MnPdPtO6 (P312) | rev-vdW-DF2 | energy of formation: -0.95 eV per atom
Sn2Si7C (R3m), (11-20) surface, 5.8 Å thick | PET-OMAD-S (machine-learned potential) | surface energy: 1.12 J/m²